Computed values

C-for-Si substitution at the (101) twin boundary of MnP-structure NiSi, solute coverage 0.99 atoms/nm² | DFT (PBEsol) (remark: not checked against measurements; a lower structure may exist) | segregation energy from the same sort of site in bulk NiSi (negative if bound) at the most stable site: -0.29 eV